monoclinic HfO2 in P21/c, Lu on Hf's site next to interstitial Li by DFT-HSE06 (remark: some electrons of Lu_Hf–Li_i(-2) may be the host's own; shallow levels aren't counted) => lowest charge at which the defect is stable -2 e
baddeleyite (ZrO₂), Ge_{Zr}-Sc_{Zr} by DFT-HSE06 (remark: shallow levels aren't counted) => lowest charge at which the defect is stable -3 e